First-principles data

Ca₂ZrO₄ in I4/mmm, tetragonal / PBEsol / volume: 14.2 Å³ per atom